WC gives a (110)-oriented Y<sub>2</sub>ZnAl surface (space group No. 123) (10.0 Å film) a work function of 2.95 eV. DFT (LDA) predicts that a (001)-oriented Y<sub>5</sub>Ir<sub>2</sub> surface (space group No. 15) (7.1 Å film) has a work function of 2.73 eV. HLE16 gives I substituting for Se in a sheet of VSe2 (7.14% I) (remark: doubtful) a work function of 6.72 eV. optB88-vdW predicts that a (11-20)-oriented LaAg<sub>2</sub>Zn surface (space group No. 166) (11.4 Å film) has a work function of 3.82 eV. DFT (PBEsol) gives a (100) slab of iridium monoboride (about 8 Å thick) a work function of 5.23 eV. MS0 predicts that a 2D sheet of GeSbTe<sub>3</sub> has a work function of 4.93 eV. DFT (r2SCAN) predicts that a (100)-oriented Ni<sub>6</sub>GeTe<sub>2</sub> surface (space group No. 107) (3.7 Å film) has a work function of 4.59 eV. optB88-vdW predicts that the (010) surface of Ca3Zn2Ge4 (space group C2/m) (6.3 Å film) has a work function of 3.84 eV. DFT (PBEsol) predicts that a (110) slab of MgHfZrAg (about 9 Å thick, with Li for the outermost Ag) has a work function of 3.77 eV. DFT (PBEsol) predicts that a (11-20)-oriented aluminum diboride surface (space group No. 191) (9.0 Å film) has a work function of 4.85 eV. hybrid DFT (HSE06) predicts that a (010)-oriented Pt<sub>3</sub>Ni<sub>2</sub>Al surface (space group No. 65) (17.4 Å film) (remark: doubtful) has a work function of 4.68 eV. DFT (r2SCAN) predicts that a (110)-oriented AgZnTe<sub>2</sub> surface (space group No. 122) (8.8 Å film) has a work function of 5.54 eV. DFT (PBEsol) predicts that a (110)-oriented MnFe<sub>3</sub>Ni<sub>2</sub> surface (space group No. 99) (4.0 Å film) has a work function of 4.77 eV. DFT (PBEsol) predicts that a (11-20)-oriented ScAuIn surface (space group No. 187) (11.6 Å film) has a work function of 4.27 eV. HISS+SOC predicts that a (100)-oriented ZrPd<sub>2</sub>Cu surface (space group No. 59) (9.1 Å film) has a work function of 4.29 eV. hybrid DFT (HSE06) gives the (10-10) surface of MgRuAs (space group P-62m) (11.6 Å film) a work function of 4.15 eV. DFT (r2SCAN) gives a (110)-oriented V<sub>2</sub>WRh surface (space group No. 123) (4.3 Å film) a work function of 4.51 eV. DFT (r2SCAN) gives a (100) slab of SrFeCoSi<sub>2</sub> (about 12 Å thick, with Eu for the outermost Sr) (remark: doubtful) a work function of 4.14 eV. r²SCAN+SOC gives the (110) surface of Ti2TaGe (space group P4/mmm) (9.4 Å film) a work function of 4.52 eV. hybrid DFT (HSE06) gives a (110)-oriented Y<sub>6</sub>AsN<sub>2</sub>S<sub>2</sub> surface (space group No. 12) (15.9 Å film) a work function of 2.80 eV. DFT (r2SCAN) predicts that the (010) surface of Sr2AuIn3 (space group Cm) (9.7 Å film) has a work function of 3.67 eV. DFT (PBEsol) predicts that a (110)-oriented TiHfCN surface (space group No. 123) (8.8 Å film) has a work function of 3.18 eV. MS0 predicts that the (100) surface of AgAuCuSn (space group P21/m) (10.2 Å film) has a work function of 4.41 eV. DFT (PBEsol) predicts that a (0001) film of Fe7Ni2 (about 7 Å thick ({111} on the underlying cubic axes)) has a work function of 4.14 eV.